Computed values

compound & case & functional & r_min(Sb–Ge), charge state q = +1 [Å] & Sb off-site displacement, q = +1 [Å] \\
\hline
α-germanium monoselenide & Sb substitutional on Se & HSE06 & 2.70 & 0.46 \\